Computed values

LuCuSb2 in P4/nmm, tetragonal by r2SCAN → density of states within about 0.2 eV of the Fermi level 0.298 states/eV per atom
RuCoPtPd in Pmmm, orthorhombic by LDA → density of states within about 0.2 eV of the Fermi level 1.593 states/eV per atom, mean Fermi velocity 3.009 10⁵ m/s, spin polarisation near the Fermi level -11.66 %, largest spin moment on one atom 1.350 μB
Mg3La3IrPd2 in P-62m, hexagonal by WC → density of states within about 0.2 eV of the Fermi level 0.697 states/eV per atom
Hf6RhPb2 in P-62m, hexagonal, +2% uniaxial strain along [0001] by PBEsol → density of states within about 0.2 eV of the Fermi level 0.863 states/eV per atom, uniaxial stress, positive in tension 1.581 GPa
ZrVMoGa4 in I-4m2, tetragonal by LDA → density of states within about 0.2 eV of the Fermi level 0.560 states/eV per atom
MoZnO2 in R-3m, rhombohedral by r2SCAN → density of states within about 0.2 eV of the Fermi level 0.434 states/eV per atom, mean Fermi velocity 5.677 10⁵ m/s
V2IrNi2Si4 in P3m1, trigonal by LDA → density of states within about 0.2 eV of the Fermi level 0.694 states/eV per atom, spin polarisation near the Fermi level 18.35 %, largest spin moment on one atom 0.414 μB
TaAg8 in I4/mmm, tetragonal, at 4 GPa by rMS-RPBEl → density of states within about 0.2 eV of the Fermi level 0.387 states/eV per atom
RhCo2Ir2Al5 in P4/mmm, tetragonal by r2SCAN → density of states within about 0.2 eV of the Fermi level 0.180 states/eV per atom, spin polarisation near the Fermi level 36.81 %, shear modulus (Hill average) 131.2 GPa, Young's modulus (Hill average) 327.6 GPa, elastic constant C11 375.4 GPa, elastic constant C12 139.9 GPa
IrNi6Au in P4/mmm by PBEsol → density of states within about 0.2 eV of the Fermi level 1.687 states/eV per atom, spin polarisation near the Fermi level -23.72 %, largest spin moment on one atom 0.496 μB, magnetocrystalline anisotropy (positive for an easy axis) 0.426 meV/atom, magnetocrystalline anisotropy per volume (positive for an easy axis) 5.838 MJ/m³, orbital moment of the most magnetic element 0.017 μB
CoAl3 in P6_3/mmc, hexagonal, +2.25% uniaxial strain along [0001] by LDA → density of states within about 0.2 eV of the Fermi level 0.215 states/eV per atom, energy relative to the unstrained cell 6.074 meV/atom, uniaxial stress, positive in tension 6.211 GPa
Ba2Au3Sn4As in P-4m2, tetragonal by r2SCAN → density of states within about 0.2 eV of the Fermi level 0.393 states/eV per atom
NbRuCoPt in Pmmm, orthorhombic, -1.5% biaxial strain in the (001) plane by SCAN → density of states within about 0.2 eV of the Fermi level 0.478 states/eV per atom, mean Fermi velocity 4.834 10⁵ m/s
Cs2TlInCl6 in P4/mmm, tetragonal by PBEsol → density of states within about 0.2 eV of the Fermi level 0.164 states/eV per atom
AuAsSe in P2_1/m, monoclinic by PBEsol → density of states within about 0.2 eV of the Fermi level 0.367 states/eV per atom
Nb2C in P-3m1, -1% biaxial strain in the (11-20) plane by r2SCAN → density of states within about 0.2 eV of the Fermi level 0.345 states/eV per atom, mean Fermi velocity 3.372 10⁵ m/s, energy relative to the unstrained cell 4.300 meV/atom, mean in-plane stress, positive in tension -4.888 GPa
ScTe in P63/mmc, +1.5% biaxial strain in the (10-10) plane by optB88-vdW → density of states within about 0.2 eV of the Fermi level 0.648 states/eV per atom, energy relative to the unstrained cell 3.878 meV/atom, mean in-plane stress, positive in tension 1.517 GPa
Ce3Co2Zn2 in C2/m, monoclinic, at 9 GPa by PBEsol → density of states within about 0.2 eV of the Fermi level 1.448 states/eV per atom
Ga5As2Bi3 in I-4m2 by r²SCAN-L → density of states within about 0.2 eV of the Fermi level 0.053 states/eV per atom
Ba3As2Si2 in Immm, orthorhombic by PBEsol → density of states within about 0.2 eV of the Fermi level 0.599 states/eV per atom
TiNbSi2As2 in P4mm, tetragonal by revTPSS → density of states within about 0.2 eV of the Fermi level 0.310 states/eV per atom
Sr2In6Sn in P-3m1 by PBEsol (remark: doubtful) → density of states within about 0.2 eV of the Fermi level 0.455 states/eV per atom
A15 niobium-three-tin, -3% biaxial strain in the (110) plane by r²SCAN-L (remark: doubtful: the cells may differ in a second way, such as a distortion that only some of them made, so their differences needn't come from the stated change) → density of states within about 0.2 eV of the Fermi level 1.160 states/eV per atom
PtB in I4/mmm, +5.4% shear strain between [110] and [001] by rSCAN → density of states within about 0.2 eV of the Fermi level 0.096 states/eV per atom
iron(IV) chloride (FeCl4) in I-42m, tetragonal by r²SCAN+D3(BJ) → density of states within about 0.2 eV of the Fermi level 0.948 states/eV per atom, spin polarisation near the Fermi level 99.96 %, largest spin moment on one atom 3.421 μB
Sn3Ga in Pm-3m, cubic, on the lattice of Cu3Ga by HISS → density of states within about 0.2 eV of the Fermi level 0.302 states/eV per atom, elastic constant C11 692.0 GPa, elastic constant C12 772.8 GPa, elastic constant C44 195.2 GPa
CoPdSi4 in P4/mmm, tetragonal by PBEsol → density of states within about 0.2 eV of the Fermi level 0.211 states/eV per atom, shear modulus (Hill average) 52.80 GPa, Young's modulus (Hill average) 143.1 GPa, elastic constant C11 242.2 GPa, elastic constant C12 97.12 GPa, elastic constant C13 147.8 GPa
hexagonal iron monogermanide in P6/mmm, hexagonal, +2.4% uniaxial strain along [11-20], other dimensions held by r2SCAN → density of states within about 0.2 eV of the Fermi level 0.514 states/eV per atom, spin polarisation near the Fermi level 0.89 %, largest spin moment on one atom 2.433 μB; vs measured: unstrained FeGe (hexagonal, P6/mmm): ordered moment = 1.67 μB (for Fe, 4.2 K)
Y2CoPdC in P4/mmm, tetragonal, +2% biaxial strain in the (001) plane by HSE12s → density of states within about 0.2 eV of the Fermi level 0.358 states/eV per atom
elemental sulfur (S) in P4_2/mnm, tetragonal, at 4 GPa by TPSS (remark: doubtful) → density of states within about 0.2 eV of the Fermi level 0.517 states/eV per atom, mean Fermi velocity 5.776 10⁵ m/s
Sc2TiCu in P4/mmm, tetragonal, -0.5% uniaxial strain along [001] by r2SCAN → density of states within about 0.2 eV of the Fermi level 1.142 states/eV per atom, mean Fermi velocity 2.417 10⁵ m/s, energy relative to the unstrained cell 0.208 meV/atom, uniaxial stress, positive in tension -0.306 GPa
Cu3Au-type Pt3In, +0.8% uniaxial strain along [110] by LDA → density of states within about 0.2 eV of the Fermi level 0.735 states/eV per atom, mean Fermi velocity 4.022 10⁵ m/s, energy relative to the unstrained cell 0.730 meV/atom, uniaxial stress, positive in tension 1.770 GPa